Calculated properties

Ge-Si bond oxidation in an aqueous medium with HO2⁻ as the oxidant (SiGe represented by a GeH3-SiH3 cluster), 3 additional explicit water molecules, 1 M etchant, stepwise oxidation by DLPNO-CCSD(T)/CBS//B3LYP-D4 plus ωB97M-V/SMD solvation (remark: this method missed its lab check; ωB97M-V's barriers for Ge and SiGe are far above those from measured etch rates) => Gibbs energy barrier at 25 °C (largest rise from the reactants or any minimum reached first) 37.8 kJ/mol, log10 of the Eyring rate per bond in s⁻¹ (25 °C, 1 mol/L of etchant) 6.2
one Fe atom on free-standing monolayer GaS with one S vacancy in the upper face, where it lands from above, in a periodic sheet of 63 atoms by HSE06+rVV10 on r2SCAN+rVV10 geometries => highest filled level relative to the vacuum (on the atom's side) -5.78 eV, lowest empty level relative to the vacuum (on the atom's side) -3.72 eV
bare TiN(100), N atom (bonded to 3 C; one of 2 alike) of intact adsorbed 1,3-dimethylimidazol-2-ylidene, coverage 0.86 per nm² by r2SCAN ΔSCF on r2SCAN+rVV10 geometries (remark: its lab check passed, but had no case like this) => initial-state part of the N 1s shift (relative to the substrate's own line) 3.49 eV
sapphire (Al2O3), W at an interstitial site (W_{i}), charge +1, spin 1/2, about Ci symmetry, nucleus: Al with 6 O at 1.83 to 1.98 Å, 3.69 Å from the atom with the most spin, mean of 2 alike by DD-PBE0 on HSE06 geometries (remark: the isotropic part lacks core polarization) => isotropic ²⁷Al hyperfine coupling a 3.31 MHz, axial ²⁷Al hyperfine coupling b (A∥ = a + 2b) 0.55 MHz
(Al + Ta)-doped rutile TiO2 (8-f.u. cell, Ti sites substituted with 1 Al and 1 Ta), lowest-energy configuration found, (110) film epitaxially strained to SnO2, space group Cm by r2SCAN+rVV10 (remark: not checked against measurements; functionals give different space groups; for one orientation of the dopants) => largest displacement of O from its ideal site 0.17 Å
Sn atom occupying an Ta site in amorphous Ta2N, site-averaged by PBEsol on r2SCAN geometries (remark: not checked against measurements; a learned potential made the glass; only 1 site gave a value; sites were chosen for an easy hop of the host's atom) => binding energy to a neighbouring Ta vacancy (positive if they attract) 1.02 eV, barrier to hop into a neighbouring Ta vacancy 0.30 eV, activation energy of the vacancy hop relative to Ta's own (barrier difference less binding) -1.30 eV
wurtzite GaN doped with 45.8% Sc on the cation sites, fully relaxed, one Ga26Sc22N48 SQS, uniform switching through the layered hexagonal (P6_3/mmc) structure by DFT-PBEsol (remark: not checked against measurements) => switching barrier 93.0 meV per formula unit, energy of the reversed state relative to the start, with the dopants left in place -1.5 meV per formula unit
wurtzite AlN alloyed with La at 16.7% of cation sites, where La-containing and La-free basal cation planes alternate, no external stress, supercell composition Al40La8N48, one polar domain by DFT-PBEsol (remark: not checked against measurements) => elastic constant C11 261 GPa, elastic constant C12 115 GPa, elastic constant C13 100 GPa, elastic constant C33 294 GPa, elastic constant C44 59 GPa
WCl6 adsorbed on hydroxylated monoclinic HfO2(-111), with 2.3 terminal OH and 2.3 bridging OH per nm², coverage 0.76 per nm², intact by r2SCAN+rVV10 (remark: at best metastable, as a reacted form is lower in r2SCAN+rVV10; a bond of the surface opens) => deformation energy of the surface 2.94 eV, deformation energy of the adsorbate 3.46 eV, interaction energy of the deformed adsorbate and surface -7.89 eV, nonlocal dispersion term of the adsorption energy -0.77 eV
cubic MgO in Fm-3m, #225, primary O recoil, PKA coordinated by 6 Mg, 184-atom supercell, 0 K, recoil about 3° off [110] and 44° from the direction to a bonded neighbor, impact parameter 0.2 Å with the O atom 3.0 Å ahead, single trajectory, PKA energy 20.6 eV by RPBE on r2SCAN geometries (remark: not checked against measurements) => energy stored in the relaxed damage 9.80 eV
beta-LiPb in Pm-3m, #221, relaxed using the r2SCAN functional by DFT-PBEsol (remark: the lattice has imaginary phonons at 295 K in one or more functionals) => product ρλ of resistivity and mean free path (constant mean free path) 8.47 ×10⁻¹⁶ Ω m²
gaseous Rh(SiH3)(CO)⁺, cation of: carbonyl(silyl)rhodium by ωB97M-V//ωB97X-D3(BJ) => ground-state spin multiplicity 2